We ran DFT-PBEsol on In at the Al position in γ-TiAl (1 in 16) and found that its D(E) averaged from about 0.4 eV below to about 0.4 eV above EF is 0.881 states/eV per atom. We ran DFT-r2SCAN on Ga at the As position in Sc2AsO [R-3m] (1 in 7) and found that its D(E) averaged from about 0.4 eV below to about 0.4 eV above EF is 0.438 states/eV per atom.